Calculated properties

crystal	symmetry	system	theory	remark	result
NTa	P-6m2, #187	(10-10) cleavage through a layer of substitutional V on Ta sites, WC-type structure, 2.95 V per nm² or 1 per 4 primitive cells of the plane, neutral cell, cut between atomic planes 1.70 Å apart, with N outermost on one side and Ta on the other	DFT (r2SCAN)	r2SCAN probably overstates the clean faces' magnetism	tensile stress across the cleavage plane when rigidly opened by 0.25 Å 46.5 GPa; tensile stress across the cleavage plane when rigidly opened by 0.45 Å 58.2 GPa; tensile stress across the cleavage plane when rigidly opened by 0.52 Å 58.9 GPa; tensile stress across the cleavage plane when rigidly opened by 0.65 Å 56.7 GPa; tensile stress across the cleavage plane when rigidly opened by 0.9 Å 41.8 GPa; tensile stress across the cleavage plane when rigidly opened by 1.4 Å 12.9 GPa
CuAl2	I4/mcm	cleavage on the (110) plane, C16 structure, cut between atomic planes 1.35 Å apart, with 1 Al per cell outermost on one side and 2 Al per cell on the other	DFT (r2SCAN)	-	tensile stress across the cleavage plane when rigidly opened by 0.15 Å 10.0 GPa; tensile stress across the cleavage plane when rigidly opened by 0.3 Å 15.2 GPa; tensile stress across the cleavage plane when rigidly opened by 0.45 Å 16.9 GPa; tensile stress across the cleavage plane when rigidly opened by 0.52 Å 17.0 GPa; tensile stress across the cleavage plane when rigidly opened by 0.6 Å 16.9 GPa; tensile stress across the cleavage plane when rigidly opened by 0.8 Å 15.6 GPa